DFT results

[DFT-HSE06] lanthanum-doped HfO2/SiO2 on (001) silicon, O atom (bonded to 1 Si at 1.61 Å and 2 Hf at 2.10 to 2.55 Å; 1.0 Å into the amorphous HfO2 from the SiO2/HfO2 interface nearest the channel's upper face) in a stack (remark: one small model of the interface): IAO partial charge on O in the ground state = -0.89 e
[DFT-HSE06] SiO2/Si(001) stack (structure 2), O atom (bonded to 2 Si at 1.64 to 1.65 Å with an angle of 163°; 3.8 Å from the defect's centre; 2.4 Å into the amorphous SiO2 from the interface) at interstitial H (charge +1; 5.4 Å into the amorphous SiO2 from the interface) in a stack (remark: one small model of the interface): IAO partial charge on O in the ground state = -0.91 e